Calculated properties

[HSE06] HfZrO4 (Pc), La on Zr's site next to Ta on Hf's site, polar orthorhombic phase, Hf and Zr in alternate (001) planes, charge +1, spin 1/2, about C1 symmetry, nucleus: O with 1 O at 2.07 Å, 1 Hf at 2.08 Å, 1 Zr at 2.12 Å and 1 La at 2.32 Å, with the most spin (remark: a lower, rearranged state exists): ¹⁷O A-tensor eigenvalue of smallest magnitude = 25.6 MHz, ¹⁷O HFC principal value A_ii (second largest in magnitude) = 26.5 MHz, ¹⁷O principal hyperfine coupling constant (largest in magnitude) = -234 MHz, core-polarization contribution to the ¹⁷O isotropic hyperfine coupling constant = 74.4 MHz
[LAK on r²SCAN geometries] amorphous InGaO_x (In/Ga = 1/1), In atom (bonded to 6 O; 2.69 Å from the defect) at interstitial H (charge -1; as H on metal; nearest metals Ga at 1.6 Å, In at 2.0 Å, Ga at 2.7 Å, In at 2.7 Å and Ga at 3.3 Å) (remark: such values missed their lab check, which had only other elements; a learned potential made the glass; usually not the lowest form at this charge): ¹¹⁵In nuclear quadrupole coupling constant (C_Q) = 184 MHz
[PBEsol] rutile TiO2 with 4 Ti replaced by Zn and 8 by Sb in a supercell of 12 formula units, minimum-energy configuration among those sampled, fully optimized, P42/mnm symmetry, axes as in undistorted rutile, ordered a ≤ b (remark: the same calculation in r2SCAN+rVV10 missed its lab check; undoped rutile TiO2 comes out much too soft): soft TO mode frequency for E ∥ a = 170 cm-1, soft-mode frequency along the b axis = 170 cm-1, soft-mode frequency ω_s in the c direction = 440 cm-1
[HSE06 on r²SCAN geometries] amorphous In-Ga-Zn oxide (In:Ga:Zn = 10:1:1), O atom (bonded to 2 In and 1 Ga; 2.94 Å from the defect) at an O vacancy with one H 2.7 Å away (charge -1; as H on metal; the missing O was bonded to 3 In; the metals nearest to the vacant site are Ga at 1.6 Å, In at 2.1 Å, In at 2.1 Å, In at 2.2 Å and In at 3.9 Å) (remark: such values missed their lab check; a learned potential made the glass; it may ionize in a larger cell; metals trap two of the electrons, and in HSE06 such forms are almost never as stable as charge +1): ¹⁷O C_Q = 4.28 MHz
[r²SCAN] AlP (F-43m) with Sn on 1.56% of the Al sites (3.8×10²⁰ cm⁻³), periodic array of neutral dopants, at the undoped r2SCAN lattice, site symmetry -43m (remark: not checked against measurements): mean nearest-neighbour distance of tin = 2.505 Å, magnitude of the Sn off-centring from the lattice site = 0.00 Å, avg. NN bond length of the replaced host atom (undoped) = 2.372 Å
[HISS] S_C near the 4H-SiC(11-20)/SiO2 interface, 2.2 Å on the 4H-SiC side of interface 1 (remark: one site in one model; one charge is only metastable; the same calculation in HSE06 missed its lab check): trap energy E_T − E_V for the 0/-1 transition, with E_V of 4H-SiC = 4.03 eV
[r²SCAN] Pd2Al3 (P-3m1), (10-10) surface, D513 structure, 18.2 Å slab, relaxed in the 1×1 cell, cut between atomic planes 1.22 Å apart, with Al outermost on one side and Pd and Al on the other, on the side cut with Pd and Al outermost, for the Pd atom 1.06 Å below the outermost atom: vertical shift from the bulk lattice site (positive towards the vacuum) = -0.01 Å, in-plane shift Δr_∥ from the bulk lattice site = 0.03 Å, Bader charge = -2.37 e, d_min(Pd-Al) = 2.508 Å
[r²SCAN ΔSCF on r²SCAN+rVV10 geometries] α-cristobalite SiO2(101) with 4.9 single silanols per nm², C atom (in a molecule with no bond to the surface; bonded to 3 H and O; one of 3 alike) of intact adsorbed B(OMe)3, coverage 0.61 per nm² (remark: its lab check passed, but had no case like this): C 1s core ionization energy (relative to the vacuum level of the surface with no adsorbate, calibrated using one experimental peak) = 292.41 eV